First-principles data

r2SCAN run on Be2 Mn1 Rh1 (space group #225) finished: formation energy = -0.49 eV per atom
r2SCAN run on Hf1 P2 (space group #62) finished: formation energy = -1.01 eV per atom
r2SCAN run on NbCoB2 (space group Pnma), no spin finished: formation energy = -0.60 eV per atom
the RPA on formation and cohesion (on r²SCAN's orbitals) run on Co1 Pt1 Ti1 (space group #129) finished: cohesive energy by the RPA = 5.26 eV per atom
r2SCAN run on SrCoRuO5 (space group P21/c), (010) surface finished: ionization energy = 4.66 eV
r2SCAN run on Bi6 Ca4 Rh7 (space group #229) finished: formation energy = -0.55 eV per atom
HSE06 run on pavonite (AgBi₃S₅) finished: formation energy = -0.33 eV per atom; vs experimental value: formation enthalpy -323.4 kJ/mol (298 K, EMF)
r2SCAN run on Mg1 Rh2 Si1 (space group #225) finished: bulk modulus = 201 GPa
r2SCAN run on orthorhombic CaTiO3 (space group Pnma), (100) surface finished: surface energy = 1.15 J/m²
DD-r²SCANH with spin-orbit coupling run on β-TeI (space group C2/m) finished: excess of the least direct gap over the band gap by DD-r2SCANH = 0.22 eV
PBEsol+DMFT at 600 K run on Rb2Mn3S4 (space group Ibam), double counting: following, bands: pbesol, kelvin: 600 finished: magnetic ions' share of the states at the poorer edge of the gap by DMFT, taken as 0 if there is no gap or a wide band sets it = 39 %
r²SCAN+rVV10 run on CsBiO2 (space group C2/c) finished: shear modulus = 14 GPa, Young's modulus = 35 GPa
r²SCAN+DMFT at 600 K with a fixed double counting run on C3 Cr2 Tb2 (space group #12) (remark: 4f levels left out) finished: magnetic ions' share of the states at the poorer edge of the gap by DMFT, taken as 0 if there is no gap or a wide band sets it = 0.00 %
r2SCAN run on Fe8 Pt1 (space group #139) finished: formation energy = -0.09 eV per atom
r2SCAN run on Fe6 Zn5 (space group #12) finished: shear modulus = 50 GPa, Young's modulus = 131 GPa
r²SCAN0 run on Bi2 O1 Sr4 (space group #107) finished: computed band gap = 2.30 eV
r2SCAN run on Ni1 Sc2 Si1 (space group #38) finished: bulk modulus = 99 GPa
r2SCAN run on Ir2 Sc1 Si2 (space group #139) finished: density = 10.33 g/cm³, energy above competing phases = -4 meV/atom, cohesive energy = 6.57 eV/atom, states at Fermi level = 0.38 per eV per atom
r2SCAN run on Ag2 Cd1 Ge1 Te4 (110) surface (space group #82) finished: surface energy = 0.38 J/m²
r2SCAN run on BaMn2O3 (space group Immm) finished: shear modulus = 49 GPa, Young's modulus = 130 GPa
r2SCAN run on Al5As2PSe3 (space group Pmm2) finished: volume = 23.6 Å³ per atom
HSE06 run on O9 Sr1 V4 (space group #85) finished: magnetic moment = 0.00 μB per atom
r2SCAN run on Mg3(BO3)(OH)2F (space group Pm) finished: magnetic moment = 0.00 μB per atom
r2SCAN run on ThFeCo4 (space group P-6m2) finished: computed band gap = 0.00 eV